First-principles data

| Compound | Space group | System | Method | Remark | Substitution energy [eV] |
|---|---|---|---|---|---|
| TaNbC2 | P4/mmm | Cr-for-Nb substitution (CrNb), 1 in 8 | PET-OMat-S (machine-learned potential) | - | 1.65 |
| ZrN (zirconium nitride) | P63/mmc | C-for-N substitution (CN), under +0.8% of biaxial strain in the (0001) plane, 1 in 18 | optB88-vdW | doubtful: it includes the strain energy of another functional's geometry | 2.10 |
| Ge7Si | Pmn21 | Sb-for-Si substitution (SbSi), 1 in 4 | r2SCAN meta-GGA | - | 0.80 |
| monoclinic sodium hydroxide | P21/m | Sr-for-Na substitution (SrNa), 1 in 16 | DFT (PBEsol) | doubtful: the cell isn't fully relaxed | -0.97 |
| InGaN2 | P3m1 | O-for-N substitution (ON) (site 2 of 6), 1 in 18 | MACE-MPA-0+D3(BJ) (machine-learned potential) | - | -2.73 |
| Ta2O5 (tantalum pentoxide) | Pbam | Hf-for-Ta substitution (HfTa), 1 in 8 | PET-OMat-S+D3(BJ) (machine-learned potential) | - | 0.28 |
| MgHgS2 | R3m | P-for-S substitution (PS) (next to 1 Hg and 3 Mg), 1 in 14 | DFT (PBE) | - | 2.70 |
| MgZnO2 | P3m1 | F-for-O substitution (FO) (site 6 of 6), 1 in 18 | DFT (PBE) | doubtful: it includes the strain energy of another functional's geometry | 0.18 |
| GeSi9 | R3m | Mg-for-Si substitution (MgSi) (site 4 of 9), 1 in 36 | PET-OMat-S (machine-learned potential) | - | 2.07 |
| SiSn | P3m1 | P substituting for Si (next to 1 Si and 3 Sn), 1 in 12 | DFT (PBEsol) | - | 0.06 |
| Sc4AlN5 | R-3m | O-for-N substitution (ON) (site 3 of 3), 1 in 20 | SevenNet-0 (machine-learned potential) | - | -3.07 |
| GeSi7 | Amm2 | As-for-Ge substitution (AsGe), 1 in 4 | MACE-MPA-0 (machine-learned potential) | - | 0.15 |